According to DFT (LDA), Sn substituting for Ga in MoMnFeGa in F-43m (1 in 8) (remark: doubtful: it includes the strain energy of another functional's geometry) has a ΔE_sub of 1.11 eV.
At the DFT (LDA) level, a substitutional Mg impurity at the Tl site (MgTl) in monoclinic TlCuPSe₃ in P2₁/c (1 out of 8) (remark: doubtful: it includes the strain energy of another functional's geometry) shows a ΔE_sub of 0.65 eV.
At the optB88-vdW level, a substitutional Sr impurity at the Ba site (SrBa) (site 3 of 3) in orthorhombic Ba₅Pd₂Sn in Fmmm (1 out of 20) (remark: doubtful: it includes the strain energy of another functional's geometry) shows a ΔE_sub of -0.09 eV.
According to DFT (r2SCAN), a substitutional Sb impurity at the P site (SbP) in trigonal CsRbCd₂P₂ in P-3m1 (1 out of 8) has a ΔE_sub of 0.03 eV.
At the rMS-RPBEl level, Nb substituting for Ti (site 1 of 2) in D024 TiPd3 in P63/mmc (1 in 12) (remark: doubtful: it includes the strain energy of another functional's geometry) shows a ΔE_sub of 1.05 eV.
According to SCAN, a substitutional Au impurity at the In site (AuIn) in corundum-type In₂O₃ (1 out of 12) (remark: doubtful: it includes the strain energy of another functional's geometry) has a ΔE_sub of 5.53 eV.
According to vdW-DF-cx, a substitutional Li impurity at the Au site (LiAu) in tetragonal Sr₂Pt₃AuSi₄ in P-4m2 (1 out of 4) (remark: doubtful: it includes the strain energy of another functional's geometry) has a ΔE_sub of 0.16 eV.
At the hybrid DFT (HSE06) level, a substitutional Ir impurity at the Sr site (IrSr) in tetragonal perovskite SrHfO₃ (1 out of 6) (remark: doubtful: it includes the strain energy of another functional's geometry) shows a ΔE_sub of 10.44 eV.
According to DFT (r2SCAN), a substitutional Zr impurity at the Ta site (ZrTa) in cubic TaW₇ in Pm-3 (1 out of 8) has a ΔE_sub of 1.24 eV.
At the DFT-PBEsol level, a substitutional Sb impurity at the Se site (SbSe) (site 2 of 2) in orthorhombic CdZnSeTe in I2₁2₁2₁ (1 out of 8) (remark: doubtful) shows a ΔE_sub of 1.82 eV.
According to hybrid DFT (HSE06), a substitutional As impurity at the Si site (AsSi) (site 2 of 4) in monoclinic SnSi₄ in C2/c (1 out of 24) (remark: doubtful) has a ΔE_sub of 0.38 eV.
According to DFT-PBEsol, a substitutional In impurity at the Ga site (InGa) (site 3 of 3) in orthorhombic Ga₃AlNP₃ in Pmm2 (1 out of 12) has a ΔE_sub of 0.77 eV.
At the DFT (r2SCAN) level, Y substituting for Ag in delafossite AgInO2 in R-3m (1 in 16) (remark: doubtful) shows a ΔE_sub of -3.50 eV.
At the DFT-PBEsol level, a substitutional Sb impurity at the Sn site (SbSn) (next to 2 Ge and 2 Sn) in orthorhombic Sn₃SiGe₄ in Pmm2 (1 out of 12) shows a ΔE_sub of 0.42 eV.
According to DFT-PBEsol, a substitutional Se impurity at the At site (SeAt) in cubic Fr₂LiYAt₆ in Fm-3m (1 out of 24) (remark: doubtful) has a ΔE_sub of 1.48 eV.
At the DFT-PBEsol level, a substitutional P impurity at the S site (PS) (site 1 of 2) in hexagonal KS in P-62m (1 out of 18) shows a ΔE_sub of 1.92 eV.